Simulation summary

When O-vacancy defect in a-In-Ga-Zn-O of metal composition In:Ga:Zn = 1:2:1 (atomic) (sample mean) is calculated with HISS (remark: a learned potential made the glass; not checked against measurements), the E_C − ε(+2/0) with each charge state at its lowest-energy site is 0.23 eV. We ran HSE06 on amorphous InGaZnO4 (quenching rate = 270 K/ps) with one O atom replaced by F (O site with d(O–Ga) = 1.88 Å, d(O–In) = 2.08, 2.36 Å and d(O–Zn) = 2.28 Å in the defect-free cell, ε_F at CBM, μ = ½E(F2) and ½E(O2)) (remark: a learned potential made the glass; not checked against measurements; one site in one model; includes a lasting rearrangement of the glass) and found that its charged-state formation energy (q = -1) is 0.14 eV. We ran ωB97M-V//ωB97X-D3(BJ) on gaseous TaCl3(OMe) (name: trichloro(methoxo)tantalum) (remark: not checked against measurements; spin-contaminated) and found that its adiabatic EA is 1.64 eV and its vertical detachment energy (VDE) of the anion is 2.46 eV. We ran rev-vdW-DF2 on atomic N on the stepped Ir(211) surface (most favorable site, 1.4 N atoms nm⁻²) and found that its vibrational wavenumber of N in the frozen host (lowest of its three modes) is 188 1/cm, its N vibrational frequency (second highest of three modes, frozen lattice) is 585 1/cm and its ν_max(N) (highest of 3 modes, fixed host) is 619 1/cm. When sodium replacing zirconium (Na_Zr) in ZrO2 (space group P4_2/nmc, tetragonal) is calculated with r2SCAN (remark: the spin is unsure; this charge state isn't settled), the local magnetic moment on the Na atom in charge state +3, within its PAW sphere is 0.00 μB. When an O atom (bonded to 1 In and 2 Ga; 2.89 Å from the defect) at interstitial H (charge -1; as H on metal; nearest metals Ga at 1.8 Å, In at 1.8 Å, In at 2.9 Å, Ga at 3.0 Å and Ga at 3.3 Å) in amorphous indium-gallium oxide (2:1 In:Ga) is calculated with r2SCAN (remark: not checked against measurements; a learned potential made the glass; usually not the lowest form at this charge; without the cell's charged background, about 0.2 eV higher per unit of positive charge; with the core hole its sign may differ), the O 1s binding energy shift in the initial-state approximation, relative to the O mean in the pristine film is -0.05 eV and the change in the atom's initial-state O 1s binding energy on introducing the defect is 0.06 eV. When F migration by the vacancy mechanism in theta-TaN (space group P-6m2) (path: the lowest for long-range travel within one plane, on N's site, paired with a vacancy of N) is calculated with PBEsol (remark: a rival form or path lies close; a doubtful electronic state; not checked against measurements), the migration barrier at a hydrostatic volumetric strain of -1.5% is 3.294 eV, the migration barrier at a hydrostatic volumetric strain of +1.5% is 3.133 eV, the diffusion barrier at -2% equibiaxial strain in the (001) plane is 3.287 eV, the diffusion barrier at +2% equibiaxial strain in the (001) plane is 3.159 eV, the E_m under [100] uniaxial stress at -1% strain (most favourable orientation) is 3.202 eV and the E_m under [100] uniaxial stress at +1% strain (most favourable orientation) is 3.207 eV. We ran r2SCAN on cerium-doped SnO2 (space group P42/mnm) with 6.25% of the tin substituted (1.7×10²¹ dopant atoms/cm³) (periodic dopants in charge state q = 0, undoped lattice parameters from r2SCAN, w/o SOC) (remark: not checked against measurements) and found that its shift of the valence band maximum on doping, referenced to the host atomic cores is -0.016 eV, its band-unfolding weight of the VBM state is 98 %, its Ce-projected weight of the valence-band edge is 0.0 %, its E_C(doped) − E_C(undoped) with the host cores aligned is 0.371 eV, its unfolded weight at the conduction band edge E_c is 85 % and its cerium character of the conduction band edge is 0.6 %. When the gas-phase dissociation W(tBu)Cl5 → WCl5 + tBu is calculated with B2GP-PLYP-D3(BJ)//ωB97X-D3(BJ) (remark: not checked against measurements), the 0 K bond dissociation energy is 0.88 eV. We ran r²SCAN + defect scattering theory on manganese replacing silicon (Mn_Si) in MoSi2 (space group I4/mmm, tetragonal) (remark: not checked against measurements; only the initial slope, as a whole at.% may add far less; may not be converged with the cell's size) and found that its Tr(Δρ_0)/(3c) (c → 0) is 65.0 μΩ cm per at.%, its dilute-limit defect resistivity per at.% for current along a is 68.0 μΩ cm per at.% and its out-of-plane (c-axis) residual resistivity per at.%, dilute limit is 59.1 μΩ cm per at.%. When an isolated slab with 12 metal-atom layers built from bulk antipolar Pbca HfO2 in the (201) orientation (Miller indices referred to a 10.0 × 5.2 × 5.0 Å cell, clean surface) is calculated with r²SCAN+rVV10 (remark: not checked against measurements), the effective coordination number (ECoN) of cation layer 1, counted from the surface (average of the two surfaces) is 4.9, the effective coordination number (ECoN) of cation layer 2, counted from the surface (average of the two surfaces) is 6.6, the effective coordination number (ECoN) of cation layer 3, counted from the surface (average of the two surfaces) is 6.8, the effective coordination number (ECoN) of cation layer 4, counted from the surface (average of the two surfaces) is 6.8, the effective coordination number (ECoN) of cation layer 5, counted from the surface (average of the two surfaces) is 6.9 and the effective coordination number (ECoN) of cation layer 6, counted from the surface (average of the two surfaces) is 6.9. We ran optB88-vdW//r²SCAN+rVV10 on the reaction Hf(NMe2)4 → C8H23HfN4* + H* (by C-H scission; Hf(NMe2)4 = tetrakis(dimethylamido)hafnium) on bare (110) face of NiAl (0.92 nm² of surface per supercell) (remark: not checked against measurements) and found that its annealed-surface reaction energy, separated reactants to adsorbed products is -1.87 eV. When interstitial F at the coincidence interface of Si-terminated CoSi2(111) with Ti(0001) (one solute atom per 0.86 nm², matched at 7:12 surface cells, rotated by 10.9°, Ti strained by -2.2% and -2.2%) is calculated with r2SCAN (remark: not checked against measurements; an idealized interface, with no sites tried inside the Ti; the partner has distorted; the fracture surfaces are metastable; the host has moments that may be an artifact; the interface was relaxed in a higher electronic state; the conductor would break within itself first), the free-surface segregation energy from an interstitial site in bulk CoSi2 (negative if bound) (solute on the Ti fracture surface) is -6.18 eV. When the recoil ejection of SiF from the surface of HF/Si(100) at a coverage of 0.8 HF per nm² (starting from the clean p(2×2) buckled-dimer surface) (SiF with 3 Si-Si bonds to the surface given 8.317 eV of translational energy straight out along the normal, its Si starting 1.49 Å under the highest atom, single run in a 1.18 nm² cell at 0 K) is calculated with r²SCAN molecular dynamics, the atomic-sphere magnetic moment of the SiF group at t = 103.3 fs is 0.17 μB, the atomic-sphere magnetic moment of the SiF group at t = 130.3 fs is 0.22 μB and the atomic-sphere magnetic moment of the SiF group at t = 161.8 fs is 0.27 μB. When the third intermediate in the aqueous cleavage of the Si-N bond of Si(NH2)3-N(SiH3)2 (a cluster model of silicon nitride) by water (helped by HF) (3 further explicit waters, etchant at 1 mol/L, associative path; at this point: adduct) is calculated with B3LYP-D4/C-PCM, the distance between the central Si and the leaving N is 1.765 angstrom, the interatomic distance between Si and O in the new bond is 1.651 angstrom and the entering group–reaction centre–leaving group bond angle is 113 deg. When Mo(CH2CHCH2)Cp(CO)2 adsorbed on Mo(321) is calculated with rev-vdW-DF2 (remark: some starts fell apart, so it may be short-lived), the shortest bond between an Mo atom of the adsorbate and an Mo atom of the surface is 2.59 angstrom, the minimum adsorbate–surface C–Mo distance is 2.10 angstrom, the minimum adsorbate–surface H–Mo distance is 1.95 angstrom, the minimum adsorbate–surface O–Mo distance is 2.08 angstrom, the longest C–H bond in the adsorbed species is 1.20 angstrom and the longest Mo–C bond in the adsorbed species is 2.57 angstrom.